Calculated properties

Cu on Ru's site in amorphous Ru50Ti50 (mean over sites) was studied in PBEsol on r2SCAN geometries (remark: not checked against measurements; a learned potential made the glass), where its substitutional defect formation energy (bulk Cu and bulk Ru reservoirs) equals 0.42 eV.
substitutional W at the Ta site 3.3 Å below the Si-terminated TaSi$_2$(10$\bar{1}$2) surface was studied in r2SCAN+rVV10 on rescaled rev-vdW-DF2 geometries (remark: the same calculation in rev-vdW-DF2 missed its lab check on pure metals), where its formation energy of substitutional W on the Ta site (referenced to the elemental solids) equals 0.62 eV and its E$_{seg}$ (vs. equivalent site 4.2 Å deep, negative when this site is preferred) equals -0.03 eV.
Within BEEF-vdW on rescaled rev-vdW-DF2 geometries, Sc in place of one Mo atom in the top plane of the Mo(110) surface (remark: the same calculation in rev-vdW-DF2 missed its lab check on pure metals) is found to have a formation energy of substitutional Sc on the Mo site (referenced to the elemental solids) of -1.12 eV and an E$_{seg}$ (vs. equivalent site 4.4 Å deep, negative when this site is preferred) of -0.93 eV.
the Si-terminated IrSi(011) surface with one Si atom at 1.5 Å depth replaced by Ga (lattice constants ordered b < a < c) was studied in r2SCAN+rVV10 on rescaled rev-vdW-DF2 geometries (remark: the same calculation in rev-vdW-DF2 missed its lab check on pure metals), where its reaction energy of Ga-for-Si substitution by GaH$_3$ gas, with 3/2 H$_2$(g) and solid Si as by-products equals -0.61 eV and its E$_{seg}$ (vs. equivalent site 4.5 Å deep, negative when this site is preferred) equals 0.00 eV.
substitutional Ga at the Si site 3.0 Å below the Co/Si-terminated CoSi(100) surface was studied in rev-vdW-DF2 (remark: this method missed its lab check on pure metals; the clean slab may be magnetic), where its reaction energy of Ga-for-Si substitution by GaH$_3$ gas, with 3/2 H$_2$(g) and solid Si as by-products equals -0.74 eV.
Within RPBE on rescaled rev-vdW-DF2 geometries, N in place of one Ti atom 4.5 Å below the Ti(0001) surface (N relaxes off the site) (remark: the same calculation in rev-vdW-DF2 missed its lab check on pure metals; magnetic, but relaxed without spin) is found to have a reaction energy of N-for-Ti substitution by NH$_3$ gas, with 3/2 H$_2$(g) and solid Ti as by-products of -0.06 eV.
Within BEEF-vdW on rescaled rev-vdW-DF2 geometries, Si-terminated C49-TiSi$_2$(021) with one Ti atom 1.3 Å below the surface replaced by N (axes a < c < b, N relaxes off the site) (remark: the same calculation in rev-vdW-DF2 missed its lab check on pure metals; the real surface would probably be partly covered by its own adatoms; a host atom moved far off its site) is found to have a reaction energy of N-for-Ti substitution by NH$_3$ gas, with 3/2 H$_2$(g) and solid Ti as by-products of 2.57 eV and an E$_{seg}$ (vs. equivalent site 4.5 Å deep, negative when this site is preferred) of -1.40 eV.
Within BEEF-vdW on rescaled rev-vdW-DF2 geometries, the B_Ru defect 3.0 Å below the Ru(10$\bar{1}$0) surface (remark: the same calculation in rev-vdW-DF2 missed its lab check on pure metals) is found to have a reaction energy of B-for-Ru substitution by BH$_3$ gas, with 3/2 H$_2$(g) and solid Ru as by-products of 1.11 eV and an E$_{seg}$ (vs. equivalent site 4.6 Å deep, negative when this site is preferred) of 0.02 eV.
one Ga atom in Cu(110) (substitutional site, top surface layer) was studied in BEEF-vdW on rescaled rev-vdW-DF2 geometries (remark: the same calculation in rev-vdW-DF2 missed its lab check on pure metals), where its reaction energy of Ga-for-Cu substitution by GaH$_3$ gas, with 3/2 H$_2$(g) and solid Cu as by-products equals -2.07 eV and its E$_{seg}$ (vs. equivalent site 3.7 Å deep, negative when this site is preferred) equals -0.39 eV.
O in place of one Si atom 4.6 Å below the Si-terminated NiSi2(111) surface (O relaxes off the site) was studied in BEEF-vdW on rescaled rev-vdW-DF2 geometries (remark: the same calculation in rev-vdW-DF2 missed its lab check on pure metals), where its substitution energy of O for Si (O referenced to gas-phase H$_2$O minus H$_2$, Si to solid Si) equals 1.61 eV.
ruthenium replacing one molybdenum atom 1.7 Å beneath the silicon-terminated (10$\bar{1}$1) face of hexagonal MoSi$_2$ was studied in rev-vdW-DF2 (remark: this method missed its lab check on pure metals), where its formation energy of substitutional Ru on the Mo site (referenced to the elemental solids) equals -0.06 eV and its E$_{seg}$ (vs. equivalent site 4.6 Å deep, negative when this site is preferred) equals -0.26 eV.
Mo in place of one Pt atom 2.3 Å below the Pt(111) surface was studied in RPBE on rescaled rev-vdW-DF2 geometries (remark: the same calculation in rev-vdW-DF2 missed its lab check on pure metals), where its formation energy of substitutional Mo on the Pt site (referenced to the elemental solids) equals -1.89 eV and its E$_{seg}$ (vs. equivalent site 4.6 Å deep, negative when this site is preferred) equals -0.14 eV.
Within rev-vdW-DF2, the Si-terminated CoSi$_2$(111) surface with one Si atom at 4.5 Å depth replaced by Br (remark: this method missed its lab check on pure metals; the thin clean slab is slightly more stable with its upper planes slid) is found to have a substitution energy of Br for Si (Br referenced to gas-phase HBr minus ½ H$_2$, Si to solid Si) of 3.04 eV and an E$_{seg}$ (vs. equivalent site 6.1 Å deep, negative when this site is preferred) of -0.02 eV.
Within RPBE on rescaled rev-vdW-DF2 geometries, the NiSi(010) slab with one F atom substituted at the Ni site 1.6 Å below its Ni/Si-terminated surface (fluorine atom shifts off its nominal site on relaxing, crystal axes b < a < c) (remark: the same calculation in rev-vdW-DF2 missed its lab check on pure metals; metastable, as the impurity lies over 1 eV lower away from the site) is found to have a substitution energy with F referenced to HF(g) − ½ H$_2$(g) and Ni to ferromagnetic bulk Ni of 3.70 eV and an E$_{seg}$ (vs. equivalent site 5.0 Å deep, negative when this site is preferred) of 0.07 eV.
Mg in place of one Ir atom 0.3 Å below the Al/Ir-terminated IrAl(110) surface was studied in rev-vdW-DF2 (remark: this method missed its lab check on pure metals), where its formation energy of substitutional Mg on the Ir site (referenced to the elemental solids) equals 0.15 eV and its E$_{seg}$ (vs. equivalent site 4.4 Å deep, negative when this site is preferred) equals -1.70 eV.
Within DFT (r2SCAN), P-for-Ti substitution in amorphous TiN (sample mean, one value per site) (remark: not checked against measurements; a learned potential made the glass) is found to have a substitutional defect formation energy (bulk P and bulk Ti reservoirs) of 3.84 eV.